formula  symmetry  system  theory  remark  result
ScPd6Ga2  C2/m  (100) surface, 7.6 Å film  HISS  -  vacuum work function 4.74 eV
pentaniobium trisilicide (Nb<sub>5</sub>Si<sub>3</sub>)  P6<sub>3</sub>/mcm  Sb<sub>Nb</sub> center (8-fold site), 1/20 substitution  SCAN+rVV10  doubtful: it includes the strain energy of another functional's geometry  substitution energy 3.59 eV
Ni<sub>6</sub>PtCo<sub>2</sub>Cu<sub>5</sub>  Cm  -  PET-OMat-S (machine-learned potential)  -  elastic Debye temperature θ<sub>D</sub> 376.4 K
WVGeSi<sub>3</sub>  Amm2  -  MACE-MPA-0 (machine-learned potential)  -  Voigt–Reuss–Hill shear modulus 143.6 GPa; Hill Young's modulus E<sub>H</sub> 347.0 GPa; Poisson's ratio from the Hill-averaged bulk and shear moduli 0.208; longitudinal sound velocity v<sub>l</sub> (polycrystalline) 6.983 km s⁻¹; transverse wave speed c<sub>T</sub> in a polycrystalline solid 4.239 km s⁻¹; elastic Debye temperature θ<sub>D</sub> 584.7 K
Ni3Sn-type InTi<sub>3</sub>  -  Sc<sub>Ti</sub> center, 1/18 substitution  DFT-PBEsol  -  substitution energy 0.14 eV
Ir5Rh4  Immm  (001) surface, 5.7 Å film  DFT-PBEsol  -  surface energy 3.22 J/m^2
WTiC2  P31m  -  MACE-MPA-0 (machine-learned potential)  -  volume per atom 11.4 A^3/atom
Ga<sub>3</sub>In<sub>5</sub>Se<sub>5</sub>S<sub>3</sub>  P3m1  neutral v<sub>Ga</sub> center (site 1 of 3), 48-atom host supercell, chemical potentials taken from the elemental phases  DFT-r2SCAN  doubtful: it includes the strain energy of another functional's geometry  formation enthalpy 2.44 eV
ZnMgBe<sub>2</sub>Ge<sub>4</sub>N<sub>8</sub>  Pm  -  DFT-r2SCAN  doubtful: two programs disagree under PBEsol  heat of formation -0.57 eV per atom
AuAg<sub>2</sub>Ca<sub>3</sub>PSb<sub>2</sub>  Amm2  -  BEEF-vdW  -  heat of formation -0.69 eV per atom
Cu<sub>4</sub>NiPt<sub>5</sub>(1 1 0) slab  P4/mmm  thickness t = 7.7 Å  HSE12  doubtful: it includes the strain energy of another functional's geometry  surface energy 1.70 J/m^2
MgCoGa2  -  (010) film, about 7 Å thick (on the ordered crystal's own axes)  DFT-r2SCAN  -  calculated energy gap 0.00 eV